First-principles data

zinc blende aluminum phosphide, zinc in an interstitial position, charge +2 by DFT (PBEsol) => Zn–P distance to the 4 nearest P neighbors 2.39 Å, force constant k of the Zn–P stretch (4 nearest P atoms) 3.8 eV/Å², Zn–Al distance to the 6 nearest Al neighbors 2.84 Å, force constant k of the Zn–Al stretch (6 nearest Al atoms) 1.8 eV/Å²